DFT results

cupric oxide (P4_2/mmc), +4.5% shear strain between [001] and [100]; r²SCAN; calculated band gap 0.00 eV
MgGeO2 (Cm); r²SCAN+rVV10 (remark: doubtful); hole mass (harmonic mean over directions) 1.834 m_e